Calculated properties

At the DFT (r2SCAN) level, La3AgGeS7 (space group P63) shows an electron Frohlich coupling of 1.87, an electron polaron binding of 61 meV, an electron polaron mass of 1.5 m_e, a hole Frohlich coupling of 2.04, a hole polaron binding of 67 meV and a hole polaron mass of 1.9 m_e.